- B5N3P2 (Imm2), Si substituting for B (next to 4 N), 1 in 35: r²SCAN energy of substitution 1.6 eV
- CuAl5 (#164), gold on the copper site (AuCu), 1-in-4 replacement: SCAN (remark: doubtful: it includes the strain energy of another functional's geometry) energy of substitution -0.7 eV
- Mo3Te4 (R-3), I substituting for Te (3-fold site), 1 in 16: SevenNet-0 (machine-learned potential) energy of substitution -0.2 eV
- CuBSe2 (Pna21), Te substituting for Se (site 1 of 2), 1 in 16: MACE-MPA-0+D3(BJ) (machine-learned potential) energy of substitution 0.9 eV
- ScRhNiZn (#216), cobalt on the nickel site (CoNi), 1-in-8 replacement: HSE energy of substitution 0.6 eV
- MnCoPd3Ni3 (#99), vanadium on the manganese site, 1-in-4 replacement: SevenNet-0 (machine-learned potential) energy of substitution -0.8 eV
- HgZn2O3 (#43), cadmium on the zinc site (CdZn) (site 1 of 3), 1-in-8 replacement: LDA (remark: doubtful: it includes the strain energy of another functional's geometry) energy of substitution 0.9 eV
- Mg2Rh (#140), cadmium on the magnesium site (CdMg), 1-in-16 replacement: optB88-vdW (remark: doubtful: it includes the strain energy of another functional's geometry) energy of substitution 0.4 eV
- Sc5Co2As (#69), lead on the arsenic site (PbAs), 1-in-4 replacement: HSE energy of substitution 1.8 eV
- Pt4Pd3Al (#12), thallium on the aluminum site (TlAl), 1-in-4 replacement: optB88-vdW (remark: doubtful: it includes the strain energy of another functional's geometry) energy of substitution 2.9 eV
- Sc5Co2Au (#69), lithium on the gold site (LiAu), 1-in-4 replacement: optPBE-vdW (remark: doubtful: it includes the strain energy of another functional's geometry) energy of substitution 2.3 eV
- NaMgAsO4 (I-4), Si substituting for As, 1 in 5: r²SCAN energy of substitution -2.1 eV
- PtS (#84), germanium on the sulfur site (GeS), 1-in-16 replacement: HSE energy of substitution 1.9 eV
- AgAuGa2Se4 (I-4), Cd substituting for Ga (site 1 of 2), 1 in 10: SG4 energy of substitution 0.7 eV
- LaZn3In (#12), gallium on the zinc site (GaZn) (4-fold site), 1-in-18 replacement: HSE energy of substitution -0.5 eV
- La2Pt3GaSi4 (#21), barium on the lanthanum site (BaLa), 1-in-6 replacement: PET-OMAD-S (machine-learned potential) energy of substitution 1.5 eV
- Ca3V2O8 (#12), tin on the vanadium site (Sn_V), 1-in-8 replacement: WC (remark: doubtful: it includes the strain energy of another functional's geometry) energy of substitution 7.5 eV
- A15 Ti3Pt, tungsten on the platinum site (WPt), 1-in-8 replacement: OFR2 (remark: doubtful: it includes the strain energy of another functional's geometry) energy of substitution 3.0 eV
- CdZn7Te8 (#156), aluminum on the zinc site (AlZn) (site 5 of 7), 1-in-21 replacement: GGA-PBEsol energy of substitution 1.2 eV
- La2CuO4 (Cmce), Cd substituting for La, 1 in 8: r2SCAN+SOC (remark: doubtful: it includes the strain energy of another functional's geometry) energy of substitution 6.6 eV
- V2O5 (P-1), Ca substituting for V (5-fold site), 1 in 8: rVV10 (remark: doubtful) energy of substitution 4.6 eV
- SrH12O6Cl2 (#150), bromine on the chlorine site (BrCl), 1-in-4 replacement: r²SCAN energy of substitution 0.4 eV
- rock salt TiC, germanium on the titanium site (GeTi), 1-in-16 replacement: r²SCAN energy of substitution 6.2 eV
- Y2BiO2 (#139), hafnium on the bismuth site (HfBi), 1-in-5 replacement: OFR2 (remark: doubtful: it includes the strain energy of another functional's geometry) energy of substitution 2.9 eV
- W (Pm-3n), La substituting for W (14-fold site), 1 in 32: optB88-vdW (remark: doubtful: it includes the strain energy of another functional's geometry) energy of substitution 4.9 eV
- Rh4Zn3Sb (I4/mmm), Si substituting for Sb, 1 in 4: r2SCAN+rVV10 energy of substitution -1.1 eV
- TaMoS3Se (#160), bromine on the selenium site (BrSe), 1-in-4 replacement: MACE-MPA-0 (machine-learned potential) (remark: doubtful: it includes the strain energy of another functional's geometry) energy of substitution 0.9 eV
- hexagonal Ti3Sn, tantalum on the tin site (TaSn), 1-in-6 replacement: rMS-RPBEl (remark: doubtful: it includes the strain energy of another functional's geometry) energy of substitution 1.8 eV
- CsLiCdTe2 (#119), potassium on the cesium site (KCs), 1-in-9 replacement: SevenNet-l3i5 (machine-learned potential) energy of substitution 0.2 eV
- La5CSe4 (#79), tellurium on the selenium site (TeSe), 1-in-12 replacement: r2SCAN+SOC (remark: doubtful: it includes the strain energy of another functional's geometry) energy of substitution 1.1 eV
- Pb4S2SeTe (#2), iodine on the tellurium site (ITe), 1-in-4 replacement: r2SCAN+SOC (remark: doubtful: it includes the strain energy of another functional's geometry) energy of substitution -0.2 eV
- Na3InCl6 (R-3), Br substituting for Cl, 1 in 18: LDA (remark: doubtful: it includes the strain energy of another functional's geometry) energy of substitution 0.3 eV